1. Ce:Hf₀.₅Zr₀.₅O₂ in the antipolar Pbca phase, 3.12 cation% Ce, stress-free, Zr₁₆Hf₁₅CeO₆₄ SQS supercell, one configuration: DFT-LDA shortest pseudocubic lattice parameter 4.984 Å, intermediate pseudocubic lattice parameter 5.030 Å, longest edge of the pseudocubic cell 5.202 Å
2. monoclinic (P21/c) HfO2 with Y on 12.5% of the cation sites and compensating vacancies on 3.12% of the O sites, with the dopants clustered on neighbouring sites, stress-free, Hf28Y4O62 cell: r²SCAN (remark: not checked against measurements) shortest pseudocubic lattice parameter 5.170 Å, intermediate pseudocubic lattice parameter 5.196 Å, longest edge of the pseudocubic cell 5.333 Å
3. antipolar orthorhombic (Pbca) ZrO2 with Y on 6.25% of the cation sites, Gd on 6.25% of the cation sites and compensating vacancies on 3.12% of the O sites, stress-free, one quasi-random Zr28Y2Gd2O62 cell: r²SCAN (remark: not checked against measurements) shortest pseudocubic lattice parameter 5.112 Å, intermediate pseudocubic lattice parameter 5.160 Å, longest edge of the pseudocubic cell 5.259 Å
4. dual cation-doped m-ZrO₂ (P21/c) with La on 3.12% and Gd on 3.12% of cation sites and charge-compensating vacancies on 1.56% of O sites, stress-free, Zr₃₀LaGdO₆₃ SQS supercell, one configuration: HSE (remark: not checked against measurements) shortest pseudocubic lattice parameter 5.175 Å, intermediate pseudocubic lattice parameter 5.226 Å, longest edge of the pseudocubic cell 5.347 Å
5. antipolar orthorhombic Pbca HfO₂ with a samarium cation fraction of 18.8% and a compensating oxygen-vacancy concentration of 4.69% of O sites, stress-free, Hf₂₆Sm₆O₆₁ SQS supercell, one configuration: DFT-LDA (remark: not checked against measurements; a more distorted form of the stress-free antipolar phase is lower) shortest pseudocubic lattice parameter 5.066 Å, intermediate pseudocubic lattice parameter 5.092 Å, longest edge of the pseudocubic cell 5.184 Å
6. magnesium and tungsten co-doped tetragonal-phase ZrO₂ (P42/nmc), at 3.12% and 3.12% of cation sites, respectively, stress-free, Zr₃₀MgWO₆₄ SQS supercell, one configuration: DFT-LDA (remark: not checked against measurements) shortest pseudocubic lattice parameter 5.030 Å, intermediate pseudocubic lattice parameter 5.030 Å, longest edge of the pseudocubic cell 5.107 Å
7. Pca2₁ HfO₂, in-plane cell vectors of the polar phase's (001) plane scaled by +1% biaxial strain, own orientation of lowest energy: r2SCAN+rVV10 (remark: not checked against measurements) shortest pseudocubic lattice parameter 4.991 Å, intermediate pseudocubic lattice parameter 5.069 Å, longest edge of the pseudocubic cell 5.283 Å
8. Pbcn-phase Hf₀.₅Zr₀.₅O₂ supercell with substitutional doping of 6.25 La per 100 cations and 3.12 F per 100 anions, stress-free, Hf₁₅Zr₁₅La₂O₆₂F₂ SQS supercell, one configuration: r²SCAN (remark: not checked against measurements) shortest pseudocubic lattice parameter 5.012 Å, intermediate pseudocubic lattice parameter 5.248 Å, longest edge of the pseudocubic cell 5.747 Å
9. Mg-doped m-Hf₀.₅Zr₀.₅O₂ (P21/c), 3.12 cat% Mg, with 1.56% compensating O vacancies, in-plane lattice fixed to the polar phase's (001) plane at +1% biaxial strain, most stable orientation of this phase, one Zr₁₆Hf₁₅MgO₆₃ special quasirandom structure: r²SCAN (remark: not checked against measurements) shortest pseudocubic lattice parameter 5.100 Å, intermediate pseudocubic lattice parameter 5.259 Å, longest edge of the pseudocubic cell 5.310 Å
10. t-phase ZrO₂ (P42/nmc) with 6.25% Al (cation-site basis) and 1.56% compensating O vacancies (O-site basis), in-plane lattice fixed to the polar phase's (111) plane at +1% biaxial strain, most stable orientation of this phase, one Zr₃₀Al₂O₆₃ special quasirandom structure: DFT-LDA (remark: not checked against measurements) shortest pseudocubic lattice parameter 5.030 Å, intermediate pseudocubic lattice parameter 5.039 Å, longest edge of the pseudocubic cell 5.137 Å
11. monoclinic ZrO₂, space group P21/c, in-plane cell vectors of the polar phase's (111) plane scaled by +1% biaxial strain, own orientation of lowest energy: DFT-LDA (remark: not checked against measurements) shortest pseudocubic lattice parameter 4.902 Å, intermediate pseudocubic lattice parameter 5.041 Å, longest edge of the pseudocubic cell 5.276 Å
12. monoclinic ZrO₂ (P21/c) alloyed with Si at 6.25% of the metal sites, in-plane lattice fixed to the polar phase's (111) plane at +3% biaxial strain, most stable orientation of this phase, one Zr₃₀Si₂O₆₄ special quasirandom structure: r²SCAN (remark: not checked against measurements) shortest pseudocubic lattice parameter 5.018 Å, intermediate pseudocubic lattice parameter 5.227 Å, longest edge of the pseudocubic cell 5.305 Å